Calculated properties

We ran hybrid DFT (HSE06) on the barium zincate(10-10) surface [P3_121, #152] (terminated by O over Ba, from the bulk band edges) and found that its ionization energy is 5.20 eV.
When F on O's site in X2-Y2SiO5 [C2/c] (site 8f at 0.09 0.5 0.14) is calculated with hybrid DFT (HSE06), the transition level above valence band (+1/-1) is 5.01 eV and the transition level below conduction band (+1/-1) is 1.49 eV.